DFT results

With r2SCAN ΔSCF on r2SCAN+rVV10 geometries, we obtain for a surface Co atom (bonded to H and 9 Co; level with the adsorbate-free surface's top heavy atom; one of 3 alike) beside reacted AlHMe2 (split into CH3Al (on Co), H (on Co) and CH3 (on Co)) on uncovered (0001) face of cobalt (surface coverage 1.19 nm⁻²) (remark: its lab check passed, but had no case like this; other products may be lower; about the mean of a spin-split line) a ΔBE(Co 2p3/2) vs. the substrate peak of -0.06 eV, a Co 2p3/2 XPS shift due to initial-state effects, measured from the substrate's own peak of -0.06 eV and a screening component of the substrate-referenced cobalt 2p3/2 binding-energy shift of 0.00 eV.